DFT results

When Ag5BiS4Cl2 [Amm2] is calculated with GGA-PBEsol, the atomic volume is 22.4 Å³ per atom.
We ran AM05 on monoclinic In2Ag2Si [Cm] (remark: doubtful: the k-mesh, or the interpolation on it, may be too coarse) and found that its N(E) within ~0.2 eV of E_F is 0.364 states/eV per atom.
We ran GGA-PBEsol on theta-tantalum nitride (-3% biaxial strain in the (0001) plane, other dimensions held) (remark: without LO-TO splitting) and found that its ω_max(Γ) is 616 cm^-1.
We ran GGA-PBEsol on RuPdNi2Ge4 [Pm] (-2.25% biaxial strain in the (001) plane) and found that its atomic volume is 13.9 Å³ per atom.